Computed values

According to LDA, monoclinic Ti2TaNbSe8 [Cm] (remark: doubtful: it includes the strain energy of another functional's geometry) has an energy of mixing from TiNbSe4 and TiTaSe4 in the C2/m structure of -0.628 meV/atom.